PET-OMAD-S (machine-learned potential) predicts that HfZrPtTeS5 (Cm) (remark: doubtful: it includes the strain energy of another functional's geometry) has an energy of mixing from HfZrPtS6 and HfZrPtTe6 in the Cm structure of -6.902 meV/atom.